According to r2SCAN meta-GGA, tetragonal Y2Pd3AuGa4 [P-4m2] has a B_0 of 115 GPa. According to r2SCAN meta-GGA, orthorhombic La4Pt3Zn [Pmm2] has a B_0 of 74 GPa. According to r2SCAN meta-GGA, orthorhombic AgZn3Ga [Cmcm] has a B_0 of 85 GPa. At the r²SCAN+rVV10 level, V2O5 [P21/c] shows a B_0 of 34 GPa. In experiments on V2O5 (Pmmn), the bulk modulus is 50 GPa. According to r2SCAN meta-GGA, rhombohedral Ca2RhPt3 [R-3m] has a B_0 of 148 GPa. According to r2SCAN meta-GGA, cubic Pb2GdAl3O8 [Pn-3m] has a B_0 of 108 GPa. According to r2SCAN meta-GGA, Ca2InIrO6 [P21/c] has a B_0 of 162 GPa. According to r2SCAN meta-GGA, hexagonal TiIrGa [P-62m] has a B_0 of 201 GPa. At the r2SCAN meta-GGA level, ZnB3O4(OH)3 [P21/c] shows a B_0 of 64 GPa. At the r2SCAN meta-GGA level, YTiSi [P4/nmm] shows a B_0 of 93 GPa. According to r²SCAN+rVV10, MnHfSe4 [P2/m] has a B_0 of 34 GPa. According to r²SCAN+rVV10, InTa2Se4 [Imm2] has a B_0 of 49 GPa. At the r2SCAN meta-GGA level, monoclinic SrGeS2 [Pm] shows a B_0 of 48 GPa. According to r²SCAN+rVV10, rhombohedral GeAs2Se4 [R-3m] has a B_0 of 44 GPa. At the r²SCAN+U level, tetragonal BaLaNiO4 [I4mm] shows a B_0 of 133 GPa. According to r²SCAN+rVV10, tetragonal Ag2ZnGeTe4 [I-42m] has a B_0 of 48 GPa. At the r2SCAN meta-GGA level, cubic Ni3VS4 [P-43m] shows a B_0 of 53 GPa. According to r2SCAN meta-GGA, tetragonal Ti2FePdSb2 [I-42d] has a B_0 of 106 GPa. At the r2SCAN meta-GGA level, Ag2S [Cmcm] shows a B_0 of 36 GPa. According to r2SCAN meta-GGA, SrLaIr2Ga2 [P-3m1] has a B_0 of 84 GPa. At the r2SCAN meta-GGA level, rhombohedral SrMg2Cu2Sn2 [R-3m] shows a B_0 of 44 GPa. According to r2SCAN meta-GGA, orthorhombic Y3Mg5 [Cmmm] has a B_0 of 42 GPa. According to r2SCAN meta-GGA, cubic BaCaB12 [Fm-3m] has a B_0 of 153 GPa. At the r²SCAN+rVV10 level, orthorhombic Sr5Sb4 [Cmce] shows a B_0 of 36 GPa.